DFT results

| crystal | symmetry | case | method | remark | result |
|---|---|---|---|---|---|
| SnPtTh | #216 | - | PET-OMat-S (machine-learned potential) | without LO-TO splitting | highest Γ-point phonon frequency 134 cm-1 |
| GaMnPt2 | #225 | - | DFT-PBE | - | total magnetic moment per atom 1.0 μ_B/atom |
| Pt3PdSiGe3 | #6 | - | DFT-r2SCAN | doubtful: it includes the strain energy of another functional's geometry | E_f -0.5 eV atom⁻¹ |
| AuCo | #166 | same cell size and shape as AgAu | DFT-PBE | - | total magnetic moment per atom 1.0 μ_B/atom |
| TaNb3N4 | Cmmm | - | PET-OMat-S (machine-learned potential) | - | lowest q = 0 optical phonon frequency ν_opt (minus sign if imaginary) -285.4 cm-1 |
| W5ZrN6 | #12 | same cell size and shape as ZrNb5N6 | optB88-vdW | - | theoretical band gap E_g 0.0 eV |
| Ni2Ge | #194 | - | DFT-PBE | - | mean atomic volume 12 A^3/atom |
| VCuOSe | #25 | - | DFT-PBEsol | - | mean atomic volume 14 A^3/atom |